Computed values

LuHf2In5 (space group Cmmm) was studied in optB88-vdW (remark: doubtful: it includes the strain energy of another functional's geometry), where its formation energy from the elements equals -0.14 eV per atom.
Within PET-OMat-S (machine-learned potential), tetragonal BeAg₂GeS₄ (space group I4̄) is found to have a formation energy from the elements of -0.45 eV per atom.
SrYPb6 (space group Fm-3m) was studied in PET-OMAD-S (machine-learned potential), where its formation energy from the elements equals -0.37 eV per atom.
Within SevenNet-l3i5 (machine-learned potential), tetragonal Ni₈Zr₅Ti₃ (space group I4/mmm) is found to have a formation energy from the elements of -0.35 eV per atom.
Within DFT (LDA), tetragonal SrCa₃Cu₂Sb₂ (space group P4̄m2) is found to have a formation energy from the elements of -0.56 eV per atom.
Within AM05, monoclinic Sr₂Sn₂Se₃S (space group Cm) (remark: doubtful: it includes the strain energy of another functional's geometry) is found to have a formation energy from the elements of -1.35 eV per atom.
A sheet of GaAlSeS (space group P-3m1) (1 layer) was studied in DFT (LDA) (remark: doubtful: it includes the strain energy of another functional's geometry), where its formation energy from the elements equals -0.67 eV per atom.
Within MACE-MPA-0 (machine-learned potential), an isolated sheet of monoclinic Hf₃ZrTiSe₁₀ (space group Cm) (1L) (remark: doubtful: it includes the strain energy of another functional's geometry) is found to have a formation energy from the elements of -1.29 eV per atom.
Y3AsS2 (space group P-3m1) was studied in PET-OMAD-S (machine-learned potential), where its formation energy from the elements equals -1.98 eV per atom.
Within PET-OMat-S (machine-learned potential), Sc5Sb3PSe (space group Cm) is found to have a formation energy from the elements of -1.17 eV per atom.
Within DFT (LDA), Hf6MnP2 (space group P-62m) (remark: doubtful: it includes the strain energy of another functional's geometry) is found to have a formation energy from the elements of -0.76 eV per atom.
Within r²SCAN+D3(BJ), L12 VRh₃ (remark: doubtful: it includes the strain energy of another functional's geometry) is found to have a formation energy from the elements of -0.42 eV per atom.